formula, case, method, remark, "In 3d5/2 core ionization energy (relative to the vacuum level of the surface with no adsorbate, calibrated using one experimental peak) [eV]"
amorphous InGaZnO4 with 6.9 OH per nm², "In atom (in C2H7InNO; bonded to O and N, and to 2 O of the surface) of the adsorbed product of the step O-In(NMe2)2* + H2O → O-In(NMe2)(OH)* + HNMe2 (earlier: In(NMe2)3 monomer binds at O-H and loses NMe2 as HNMe2), coverage 0.86 per nm²", r²SCAN ΔSCF on r²SCAN+rVV10 geometries, "its lab check passed, but had no case like this; one small patch, and a learned potential made the glass; the surface is metastable, as it has a lower form; its calibration, in a metal, may not carry over; the product may have lower forms", 449.89